First-principles data

When the reaction O-H* + MoOCl4 → O-MoOCl3* + HCl on amorphous SiO2 with 4.1 OH per nm² (1.45 nm² cell) is calculated with r2SCAN+rVV10 (remark: one patch of a glass that a learned potential made; the slab has a lower form), the d(Mo–O) of the new bond in the product is 1.91 Å.

We ran DFT (r2SCAN) on Al₂Ti [Cmmm] (with the a axis shorter than b) (remark: not checked against measurements) and found that its (ħω_p,a)² is 16.9 eV², its bb component of the squared intraband plasma frequency, (ħω_p,bb)² is 12.1 eV² and its cc component of the squared intraband plasma frequency, (ħω_p,cc)² is 9.25 eV².

We ran optB88-vdW//r2SCAN+rVV10 on the reaction [C4H12NSi]* + Ru(tmm)(CO)3 → [C4H12NSi]Ru(tmm)(CO)2* + CO (Ru(tmm)(CO)3 = tricarbonyl(trimethylenemethane)ruthenium) at a full inhibitor layer of bis(dimethylamino)dimethylsilane (bound by SiMe2(NMe2)2 + H* → SiC4H12N* + C2H7N; 1.4 per nm²) on Cu2O(100) with 5.6 bridging OH per nm² (a model of copper's native oxide) (1.43 nm² cell) (remark: not checked against measurements) and found that its ΔE, separated reactants → adsorbed products is 0.42 eV and its reaction energy from the separated reactants to the separated products is 0.74 eV.

When the gas-phase reaction MnCp(CO)2(NMe3) → MnCp(CO)(NMe3) + CO is calculated with ωB97M(2)//PBE0-D3(BJ) (remark: this method missed its lab check; far from the other functionals; a ground state's spin is unsure), the bond dissociation energy at 298 K (as an enthalpy) is 262.8 kJ mol⁻¹.

When dissociative ionization of gaseous MoCl₃Br into MoCl₃ + Br⁺ + 2 e⁻ by electron impact is calculated with B2GP-PLYP-D3(BJ)//ωB97X-D3(BJ) (remark: not checked against measurements), the thermochemical threshold E_th(0 K) is 14.63 eV.

We ran PBE0-D3(BJ)//ωB97X-D3(BJ) on the ionizing electron–In(OH)₃ collision producing In(OH)₂ + OH⁺ + 2e in the gas phase (remark: not checked against measurements) and found that its thermochemical threshold E_th(0 K) is 16.30 eV.

We ran DFT (PBEsol) on SrZnSb2 [Pnma] (r2SCAN structure, axes b < c < a) (remark: without dispersion, so weakly bound layers or chains may lie too far apart; its Fermi surface is small, so slight doping could change this greatly) and found that its ⟨v_F⟩ is 5.57 ×10⁵ m/s.

We ran DFT (r2SCAN) on the nitrogen-nitrogen pair (Nᵢ–Nᵢ) in monoclinic hafnia [P2₁/c] (charge +2, on the O site with 3 Hf at 2.04 to 2.14 Å) and found that its O QTAIM charge (single atom, 1.7 Å from the defect centre, lower-valued of 2 site types there) is -0.84 e, its Bader charge on a single O atom at 1.7 Å from the defect centre, the higher of 2 distinct values there is -0.77 e, its O Bader charge (one atom, 2.4 Å from the defect center) is -1.29 e, its mean Bader charge on 2 Hf atoms at 2.6 Å from the defect centre is 2.62 e, its mean Bader charge on 2 O atoms at 2.7 Å from the defect centre is -1.33 e and its Hf Bader charge (one atom, 2.7 Å from the defect center) is 2.59 e.

We ran scalar-relativistic MP2 on the sodium–copper neutral-atom pair in isolation (lowest electronic state found, relative to the separate atoms) (remark: not checked against measurements) and found that its V(r = 0.15 Å) is 10728.5 eV, its V(r = 0.2 Å) is 6124.7 eV, its V(r = 0.25 Å) is 3897.8 eV, its V(r = 0.3 Å) is 2580.7 eV, its V(r = 0.35 Å) is 1732.7 eV and its V(r = 0.4 Å) is 1199.4 eV.

We ran HSE06 on r2SCAN geometries on a Ga atom (neighbours O at 1.82, 1.83, 1.88 and 2.10 Å; H at 1.74 Å; nearest metal Ga at 2.98 Å; 1.74 Å from the defect) at an O vacancy holding two H (charge +1; as two H on metals; the missing O was bonded to 1 In, 1 Ga and 2 Zn; nearest metals In at 1.8 Å, Zn at 2.2 Å, Zn at 2.2 Å, Ga at 2.3 Å and Zn at 3.5 Å) in non-crystalline In–Ga–Zn oxide with [In]:[Ga]:[Zn] = 2:1:1 (remark: a learned potential made the glass; the structure isn't a minimum in HSE06; this method's Ga and In couplings were 30 to 70% too small in two measured radicals; the isotropic part lacks core polarization; this form is never the stable one in HSE06) and found that its isotropic average Tr(A)/3 of the ⁶⁹Ga hyperfine tensor is -70.4 MHz, its smallest-magnitude ⁶⁹Ga A-tensor principal value is -41.5 MHz, its principal value of A(⁶⁹Ga) with the second-largest magnitude is -83.7 MHz and its largest-magnitude principal component of the gallium-69 hyperfine interaction is -86.0 MHz.

We ran a collision-limit estimate on r2SCAN-D4//PBE0-D3(BJ) on the gas-phase reaction Hf(NMe2)3(acac) → Hf(NMe2)3 + acac (acac: acetylacetonato) (remark: not checked against measurements) and found that its log₁₀ of the upper-bound high-pressure-limit rate coefficient in s⁻¹ at 200 °C is -35.2, its log₁₀ of the upper-bound high-pressure-limit rate coefficient in s⁻¹ at 300 °C is -25.4 and its log₁₀ of the upper-bound high-pressure-limit rate coefficient in s⁻¹ at 400 °C is -18.5.

We ran r2SCAN molecular dynamics on one impact of a neutral 25 eV Ar atom on a-Si₃N₄ with F and NH after structural rearrangement (incident along the normal, on a line that passes 0.33 Å from H 1.0 Å below the top and 0.78 Å from N 1.8 Å below the top, slab at 0 K, at the moment of the greatest force on the projectile) (remark: the total energy wasn't well conserved; one trajectory, not a mean; a learned potential made the glass) and found that its projectile kinetic energy E_k is 13.32 eV.

When a substitutional magnesium atom (MgSi) in c-silicon (charge -1, spin 1/2, about C3v symmetry, nucleus: Si with 4 Si at 2.35 to 2.36 Å, 3.65 Å from the atom with the most spin, mean of 3 alike) is calculated with hybrid DFT (HSE06), the net unpaired spin inside the atomic Voronoi polyhedron is 0.036 electrons, the s contribution to the site's PAW-sphere spin magnetisation is 0.003 electrons, the net p-electron spin within the atom's projector augmented-wave sphere is 0.014 electrons and the d-projected spin magnetization within the atom's PAW sphere is 0.001 electrons.

We ran ωB97X-D3(BJ) on the transition state for the gas-phase protolysis reaction RuF₅ + N₂H₄ → Ru(NH₂NH)F₄ + HF (doublet path) and found that its absolute frequency of the imaginary mode is 770 1/cm, its Hirshfeld charge of the first reactant fragment is -0.62 e and its net spin population on the first reactant fragment is 1.07.

We ran harmonic transition-state theory on RPBE//rev-vdW-DF2 on the reaction Al(CH3CH(CH2)CH3)(Cp)* → Al(CH3CH(CH2)CH3)* + (Cp)* on Al-terminated θ-CuAl2(001) (remark: the path may not begin at the reactant's pose; no saddle was found on the path) and found that its lg(k_rev/s⁻¹) at 300 °C, site-normalised, unit coverages is 8.3.

We ran optB88-vdW//rev-vdW-DF2 on the reaction Ru(tmm)(CO)3(g) + SiH4(g) → RuSi(s) + 2 C2H4(g) + 3 CO(g) + H2(g) (tmm: trimethylenemethane) (remark: this method missed its lab check, putting depositions too far uphill) and found that its electronic contribution to the reaction energy is 1.44 eV, its reaction free energy ΔG(T = 200 °C, p_i = 1 bar for each gas) is -1.46 eV, its reaction free energy ΔG(T = 300 °C, p_i = 1 bar for each gas) is -2.04 eV and its reaction free energy ΔG(T = 400 °C, p_i = 1 bar for each gas) is -2.61 eV.

When the reaction Ru(EtCp)(dmpd) → Ru(EtCp)* + dmpd* (Ru(EtCp)(dmpd) = (2,4-dimethylpentadienyl)(ethylcyclopentadienyl)ruthenium) on a-Ta₂O₅ (4.7 OH/nm²) (1.27 nm² cell, gas at 10 Pa) is calculated with transition-state theory on r2SCAN+rVV10 (remark: this method missed its lab check on sticking probabilities; a lower path may exist; one patch of a glass that a learned potential made; the product can fall back, so it assumes a further step that takes 1 s; the slab has a lower form; with estimated vibrations), the common logarithm of the net per-site reaction rate in s⁻¹ at 150 °C, competition from other reactions ignored is -31.8, the common logarithm of the net per-site reaction rate in s⁻¹ at 250 °C, competition from other reactions ignored is -27.2, the common logarithm of the net per-site reaction rate in s⁻¹ at 350 °C, competition from other reactions ignored is -25.1 and the common logarithm of the net per-site reaction rate in s⁻¹ at 450 °C, competition from other reactions ignored is -23.5.

When the gas-phase reaction Ru(CH2CHCH2)2(cod) → Ru(CH2CHCH2)2 + cod (cod: 1,5-cyclooctadiene) is calculated with ωB97M-V//PBE0-D3(BJ) (remark: not checked against measurements; unsure, as CCSD(T) disagrees; a ground state's spin is unsure), the molar reaction enthalpy at 298 K is 230.5 kJ mol⁻¹.

When the etch step *RuO + *Cl → RuOCl(g) (the Ru is an adatom, and takes Cl from the terrace) on (0001) surface of ruthenium carrying 4.0 Cl per nm² on the terrace (1.01 nm² cell) is calculated with r2SCAN+rVV10 (remark: not checked against measurements; the product is barely a minimum), the reaction energy to the adsorbed products, before desorption is 0.40 eV.

We ran RPBE//rev-vdW-DF2 on the reaction HCOOH* → COOH* + H* on Mo(110) precovered with 1.7 PhEt per nm² (1.75 nm² cell, PhEt: ethylbenzene) (remark: the barrier may be too high, as the path starts above the reactants' lowest state; the search may have missed a lower arrangement of the layer) and found that its E_TS − E_IS, with the adsorbed reactant as initial state is 0.19 eV and its reverse barrier height, E_b,rev, from products at infinite separation on the surface is 0.86 eV.

We ran CCSD(T)//PBE0-D3(BJ) on the gas-phase reaction Al(CH3)Cl2 → Al(CH3)Cl + Cl (remark: not checked against measurements) and found that its molar reaction enthalpy at 298 K is 493.6 kJ mol⁻¹.

When SiMe3Cl adsorbed on Si0.5Ge0.5(100)-(2×1), with one H on each dimer atom (coverage 0.82 per nm², intact) is calculated with HSE06-D3//r2SCAN+rVV10 (remark: not checked against measurements; one random arrangement of the alloy), the ΔE_ads (negative means binding) is -0.45 eV.

We ran r2SCAN on r2SCAN+rVV10 geometries on a freestanding ZrO₂ membrane with (001) faces and 12 cation layers, derived from the polar oIII polymorph (Pca2_1) (polar axis c, with 2 H2O taken up on each face and 1 × (H⁺ taken off on the positive face and H⁺ added on the negative face) per 27 Å² cell) (remark: not checked against measurements; sensitive to the arrangement of H) and found that its vacuum level (VL) offset of the +P face with respect to the −P face is 0.92 eV.

When SiBr₃N(CH₃)₂(ads) → SiBr₂N(CH₃)₂(ads) + Br(ads) on Si-terminated NbSi₂(101̄2) is calculated with RPBE//rev-vdW-DF2 (remark: not checked against measurements), the ΔE of reaction with adsorbates at infinite separation is -1.45 eV.

We ran hybrid DFT (HSE06) on H_O in a stack of (010)-oriented m-HfO₂ between (001)-oriented TiN electrodes with an O excess of 3.7 nm⁻² (2.0 Å from the electrode's outer plane at interface 1, at a site bonded to 2 Hf + 1 Ti, 9.4×10¹³ per cm²) (remark: one site in one model; not checked against measurements) and found that its E_f at the electrode's E_F (H₂ and O₂ molecule references) is 4.53 eV.

When the reaction Co* + Cl* + Hacac(g) → Co(acac)* + HCl(g) at the added Co atom (originally bonded to 4 Cl) on CoCl₂(101̄4) with a single CoCl₂ unit added (1.49 nm² cell) is calculated with HSE06-D3(BJ)//r2SCAN+rVV10 (remark: not checked against measurements), the ΔE_uptake of the ligand is -0.61 eV.

We ran r2SCAN+rVV10 on sphalerite-structure Al₀.₆₇Sc₀.₃₃N:Lu (8.33 at.% of cations) (stress-free, one quasi-random Al28Sc16Lu4N48 cell) (remark: not checked against measurements) and found that its energy relative to the wurtzite phase is 130.3 meV per formula unit.

When YPd2Si2 [I4/mmm] is calculated with DFT (r2SCAN) (remark: not checked against measurements), the resistivity–mean free path product for transport along a, constant-λ approximation is 14.9 ×10⁻¹⁶ Ω m², the (ρ₀λ)_c, constant mean free path is 7.55 ×10⁻¹⁶ Ω m² and the direction-averaged ρ₀λ product (constant mean free path approximation) is 11.2 ×10⁻¹⁶ Ω m².

When an O atom (bonded to 1 In and 3 Zn at 1.93 to 2.22 Å) in amorphous ternary oxide containing indium and zinc in a mole ratio of 1 to 1 (defect-free, quenched sample 3) is calculated with r2SCAN with semicore states (remark: such values missed their lab check; a learned potential made the glass), the ¹⁷O QCC (C_Q) is -1.49 MHz.

We ran r2SCAN+rVV10 on the reaction Ga(N2H4)* + N2H4(g) → Ga(N2H4)2* at a top Ga atom (originally bonded to 3 F and 2 O) on fluorinated β-phase Ga₂O₃(010) with 11.6 F per square nanometre (1.37 nm² cell) (remark: not checked against measurements; a state may be metastable; the surface is metastable, as it has a lower form) and found that its ΔE_uptake of the ligand is -1.35 eV.

We ran PBE0-D3(BJ)/SMD//B3LYP-D4 on the aqueous cleavage of the Si-N bond of Si(NH2)(OH)2-N(SiH3)2 (a cluster model of silicon nitride) by water (helped by H3PO4) (3 further explicit waters, etchant at 1 mol/L, associative path) (remark: this method missed its lab check) and found that its TS4 Gibbs energy ΔG referenced to the separate reactants at 25 °C (Si–N bond rupture) is 1.3 kJ mol⁻¹ and its ΔG of the product complex vs. separated reactants (25 °C) is -42.0 kJ mol⁻¹.

When a titanium dopant on a silicon site (TiSi) in sinoite (disilicon dinitride oxide) (charge -1, spin 1/2, about C1 symmetry, nucleus: Ti with 1 O at 1.84 Å and 3 N at 1.95 to 1.97 Å, part of the defect and with the most spin) is calculated with PBEsol on HSE06 geometries (remark: transition-metal guests' couplings missed their lab check; the orbital term is left out, and may be large), the axial component of the ⁴⁷Ti hyperfine tensor, (A∥ − a_iso)/2 is 13.9 MHz.